Computed values

[PBE0@PBE] HgGa₂Se₄ (mercury selenogallate) (space group I-4, no. 82), at the lattice parameters of HgGa₂S₄: theoretical direct band gap = 2.641 eV [experiment: unstrained HgGa2Se4 (thiogallate, I-4): smallest direct gap 1.95 eV (300 K, optical)]